formula; symmetry; case; method; remark; result
Zr3Ge3N8; R3; -2% biaxial strain in the (0001) plane; GLLB-SC; doubtful; hole effective mass (harmonic mean over directions) 2.834 m_0
YAlBN3; Cmcm; -; r²SCAN+rVV10; -; hole effective mass (harmonic mean over directions) 0.868 m_0
ordered Zr0.25Hf0.75O2; Cmmm; [001], [100] shear strain component = +3.6%; LDA; -; hole effective mass (harmonic mean over directions) 2.304 m_0
MgSnGe2N4; Cm; under 20 GPa pressure; PBEsol; doubtful; hole effective mass (harmonic mean over directions) 0.666 m_0
InGa3Se4; Cm; +2.25% uniaxial strain along [100], other dimensions held; PBE+D3; -; hole effective mass (harmonic mean over directions) 0.227 m_0
AlB2N3; P63/mmc; under 1.5 GPa pressure; PBEsol+D3(BJ); -; hole effective mass (harmonic mean over directions) 2.214 m_0
beryllium zinc sulfide BeZn3S4; P3m1; (11-20) plane strained biaxially by -2%; PBEsol; -; "hole effective mass (harmonic mean over directions) 0.516 m_0; energy difference ΔE with respect to the unstrained lattice 7.370 meV atom⁻¹; half-trace of the in-plane stress tensor (compression negative) -3.124 GPa"
gallium aluminum phosphide Ga5AlP6; Pm; (001) plane strained biaxially by -3%; PBEsol; -; "hole effective mass (harmonic mean over directions) 0.245 m_0; energy difference ΔE with respect to the unstrained lattice 23.90 meV atom⁻¹; half-trace of the in-plane stress tensor (compression negative) -6.469 GPa"